Computed values

Within r2SCAN+rVV10, the band of the Si-O stretch of OH bonded to Si (mixed with the motion of the slab's own bonds; one mode per cell) at the reacting site after the step O-HfCl3* + H2S → O-HfCl2(SH)* + HCl (earlier: HfCl4 binds at O-H and loses Cl as HCl) on α-cristobalite SiO<sub>2</sub>(101) surface with 4.9 single silanol groups per nm² (in-plane cell area of 1.6 nm²) (remark: the product may have lower forms) is found to have a mean length of the stretching bonds of 1.615 Å, a Cartesian force constant between the bond's two atoms (along the bond) of 28.2 eV/Å² and a share of the named motion in the band of 70 %.